First-principles data

compound, space group, case, method, remark, ²⁹Si a_iso [MHz], ²⁹Si anisotropic hyperfine parameter b (with A∥ = a + 2b) [MHz]
diamond cubic Si, -, "pair made of Ga at a substitutional site and Fe at an interstitial site, charge +1, spin 2, about Cs symmetry, nucleus: Si with 4 Si at 2.35 to 2.36 Å, 4.8 Å from the atom with the most spin, mean of 2 alike", PBEsol on HSE06 geometries, the isotropic part lacks core polarization, -1.76, -1.28
beta-Si3N4, P63/m, "pair made of a Si antisite on the N site and a N monovacancy, charge -3, spin 1/2, on the N site with 3 Si at a mean 1.74 Å and the N site with 3 Si at a mean 1.74 Å, about C1 symmetry, nucleus: Si with 3 N at 1.75 to 1.80 Å and 1 Si at 2.18 Å, 5.21 Å from the atom with the most spin", r2SCAN on HSE06 geometries, the isotropic part lacks core polarization, -50.6, -3.22
zinc-blende SiC, -, "carbon–silicon divacancy, 3C polytype, charge 0, spin 1, about C3v symmetry, nucleus: Si with 4 C at 1.83 to 1.91 Å, 1.83 Å from the atom with the most spin, mean of 6 alike", r2SCAN on HSE06 geometries, the isotropic part lacks core polarization, 10.1, -0.49
α-quartz SiO2, P3221, "Fe on Si's site, charge -1, spin 5/2, about C2 symmetry, nucleus: Si with 4 O at 1.58 to 1.63 Å, 3.15 Å from the atom with the most spin, mean of 2 alike", PBEsol on HSE06 geometries, the isotropic part lacks core polarization, -8.04, -0.75